DFT results

PET-OMat-S (machine-learned potential) run on Sc₂FeCo₃ (P6₃/mmc) finished: shear modulus (Hill average) = 43.14 GPa, Young's modulus (Hill average) = 113.9 GPa, elastic constant C11 = 168.8 GPa, elastic constant C12 = 83.36 GPa, elastic constant C13 = 67.76 GPa, elastic constant C33 = 176.9 GPa
HSE06 run on MoAl₅ (P6₃22), Mn(Mo), 25% Mn doping finished: density of states within about 0.4 eV of the Fermi level = 0.171 states/eV per atom
PBEsol run on Cu2HgSiTe2S2 (Fmm2) finished: formation energy = -0.22 eV per atom
MS-B86bl run on ordered Nb₃Se₁.₅S₀.₅ (Amm2) finished: density of states within about 0.4 eV of the Fermi level = 0.511 states/eV per atom
PBEsol run on Co₆Ga₅Ge (Cmmm), V(Ga)× (site 1 of 3), 36 atoms per supercell finished: density of states within about 0.4 eV of the Fermi level = 0.633 states/eV per atom, net spin moment of the cell = 0.001 μB, largest spin moment on one atom = 0.000 μB
PET-OMat-S (machine-learned potential) run on K2NiF4-type Ca2SiO4 (I4/mmm), (100) surface, 7.1 Å film finished: surface energy = 1.05 J/m²
PBEsol run on YSc₆GaN₈ (Pmm2), V(Sc)× (site 2 of 6), 32-atom simulation cell, with respect to the elemental phases finished: formation energy = 9.42 eV
r2SCAN run on CaIn₆Ga (P4/mmm), Ca(Ga)×, 32-atom simulation cell, with respect to the elemental phases finished: formation energy = -1.59 eV
PBEsol run on HfNbCSn (P-3m1) finished: lowest optical phonon at the zone centre (negative if imaginary) = 64.83 cm⁻¹
PBEsol run on ZrTiSi (100) surface (P4/nmm), 7.5 Å thin film finished: density of states within about 0.2 eV of the Fermi level = 1.196 states/eV per atom
r2SCAN run on Mg3BN3 (P63/mmc), Ge substituting for N (4-fold site), 1 in 18 finished: net spin moment of the cell = 1.001 μB, largest spin moment on one atom = 0.302 μB
r2SCAN+D3(BJ) run on In₃GaAs₃Sb (P1), Asᵢ×, 32-atom simulation cell, with respect to the elemental phases (remark: doubtful: it includes the strain energy of another functional's geometry) finished: formation energy = 1.75 eV
PBEsol run on H₈CdCuO₄Cl₄ (P-1) finished: calculated widest gap near the Fermi level = 2.205 eV, calculated gap between filled and empty levels = 0.726 eV
HISS+SOC run on TiRhPtPd (P-1) finished: density of states within about 0.4 eV of the Fermi level = 0.485 states/eV per atom
r2SCAN+D3(BJ)-ATM run on ScIn₃S₆ (010) surface (P2₁/m), 3.8 Å thin film finished: ionization energy = 6.69 eV
PBEsol run on Hf2N (P-3m1), (10-10) surface, 8.3 Å film finished: density of states within about 0.2 eV of the Fermi level = 1.159 states/eV per atom